DFT results

orthorhombic AgPd3Y4 in Pmm2, orthorhombic was studied in r2SCAN, where its modulus of elasticity in shear equals 25.9 GPa, its elastic modulus (E) equals 70.5 GPa, its ν equals 0.36, its D_calc equals 7.10 g cm⁻³, its bulk modulus (K) equals 82.1 GPa and its universal anisotropic index equals 0.32.

Within r2SCAN, tetragonal Ga2Co3Mg in P4/mmm, tetragonal is found to have a Bader partial charge averaged over Mg sites of 1.57 e, a Bader partial charge averaged over Co sites of -0.66 e and a Bader partial charge averaged over Ga sites of 0.21 e.